{"formula": "α-Al2O3", "sg": "R-3c, #167", "case": "nitrogen–zirconium complex (N_O–Zr_Al), charge -1, spin 1/2, about C1 symmetry, nucleus: O with 3 Al at 1.79 to 1.99 Å and 1 Zr at 2.09 Å, 2.09 Å from the atom with the most spin", "xc": "PBEsol on HSE06 geometries", "isotropic ¹⁷O hyperfine coupling a [MHz]": 2.87, "axial ¹⁷O hyperfine coupling b (A∥ = a + 2b) [MHz]": -5.38, "quadrupole coupling eQVzz/h of ¹⁷O [MHz]": -2.39, "net spin on the atom (in its Voronoi cell) [electrons]": 0.067}
{"formula": "zircon (ZrSiO4)", "case": "phosphorus–yttrium complex (P_Si–Y_Zr), charge +1, spin 1/2, about Cs symmetry, nucleus: O with 1 Si at 1.69 Å, 1 Zr at 2.28 Å and 1 Y at 2.50 Å, with the most spin", "xc": "DD-PBE0 on HSE06 geometries", "isotropic ¹⁷O hyperfine coupling a [MHz]": -46.2, "axial ¹⁷O hyperfine coupling b (A∥ = a + 2b) [MHz]": -115, "quadrupole coupling eQVzz/h of ¹⁷O [MHz]": -12.8, "net spin on the atom (in its Voronoi cell) [electrons]": 0.756}
{"formula": "α-quartz SiO2", "case": "germanium–hafnium complex (Ge_Si–Hf_Si), charge -1, spin 1/2, about C1 symmetry, nucleus: O with 1 Si at 1.59 Å and 1 Ge at 1.83 Å, 1.83 Å from the atom with the most spin", "xc": "HSE06", "remark": "a lower, rearranged state exists", "isotropic ¹⁷O hyperfine coupling a [MHz]": -139, "axial ¹⁷O hyperfine coupling b (A∥ = a + 2b) [MHz]": -20.2, "quadrupole coupling eQVzz/h of ¹⁷O [MHz]": -4.62, "field-gradient asymmetry η": 0.60, "net spin on the atom (in its Voronoi cell) [electrons]": 0.130, "net s spin on the atom (in its PAW sphere) [electrons]": 0.016}
{"formula": "tetragonal SrTiO3", "sg": "I4/mcm, #140", "case": "vanadium replacing titanium, charge -1, spin 1, about C1 symmetry, nucleus: O with 1 Ti at 1.88 Å, 1 V at 1.99 Å and 3 Sr at 2.66 to 2.76 Å, 1.99 Å from the atom with the most spin, mean of 2 alike", "xc": "HSE06", "remark": "some of the distortion may be the host's own", "isotropic ¹⁷O hyperfine coupling a [MHz]": 3.52, "axial ¹⁷O hyperfine coupling b (A∥ = a + 2b) [MHz]": -1.00, "quadrupole coupling eQVzz/h of ¹⁷O [MHz]": -1.14, "field-gradient asymmetry η": 0.47, "net spin on the atom (in its Voronoi cell) [electrons]": 0.008, "net s spin on the atom (in its PAW sphere) [electrons]": -0.001}
{"formula": "cubic Y2O3", "sg": "Ia-3", "case": "Ca on Y's site next to N on O's site, charge +1, spin 1/2, on the Y site with 6 O at a mean 2.28 Å, about C1 symmetry, nucleus: O with 4 Y at 2.27 to 2.33 Å, 2.89 Å from the atom with the most spin", "xc": "DD-PBE0 on HSE06 geometries", "isotropic ¹⁷O hyperfine coupling a [MHz]": -4.28, "axial ¹⁷O hyperfine coupling b (A∥ = a + 2b) [MHz]": -3.19, "quadrupole coupling eQVzz/h of ¹⁷O [MHz]": -0.94, "net spin on the atom (in its Voronoi cell) [electrons]": 0.018}
{"formula": "MgO", "sg": "Fm-3m", "case": "F on O's site next to a vacancy of Mg, charge +1, spin 1, about Cs symmetry, nucleus: O with 6 Mg at 2.08 to 2.14 Å, 5.11 Å from the atom with the most spin, mean of 2 alike", "xc": "HSE06", "remark": "HSE06, which gave the structure, may spread the hole too far", "isotropic ¹⁷O hyperfine coupling a [MHz]": -1.07, "axial ¹⁷O hyperfine coupling b (A∥ = a + 2b) [MHz]": -2.64, "quadrupole coupling eQVzz/h of ¹⁷O [MHz]": -0.70, "field-gradient asymmetry η": 0.48, "net spin on the atom (in its Voronoi cell) [electrons]": 0.029, "net s spin on the atom (in its PAW sphere) [electrons]": 0.001}
{"formula": "HfO2", "sg": "Pca21", "case": "La on Hf's site next to interstitial H, charge -1, spin 1/2, about C1 symmetry, nucleus: O with 4 Hf at 2.13 to 2.23 Å and 1 H at 2.30 Å, 2.3 Å from the atom with the most spin", "xc": "DD-PBE0 on HSE06 geometries", "remark": "this charge is never the stable one; the electron may be partly the host's own", "isotropic ¹⁷O hyperfine coupling a [MHz]": -14.5, "axial ¹⁷O hyperfine coupling b (A∥ = a + 2b) [MHz]": -6.15, "quadrupole coupling eQVzz/h of ¹⁷O [MHz]": -1.36, "net spin on the atom (in its Voronoi cell) [electrons]": 0.035}
{"formula": "hexagonal La2O3", "sg": "P-3m1", "case": "N on O's site next to Y on La's site, charge 0, spin 1/2, on the O site with 6 La at a mean 2.73 Å, about Cs symmetry, nucleus: O with 4 La at 2.36 to 2.45 Å, 5.01 Å from the atom with the most spin, mean of 2 alike", "xc": "r2SCAN on HSE06 geometries", "remark": "in a test radical the isotropic part was over 25% off the all-electron value", "isotropic ¹⁷O hyperfine coupling a [MHz]": -2.71, "axial ¹⁷O hyperfine coupling b (A∥ = a + 2b) [MHz]": -1.44}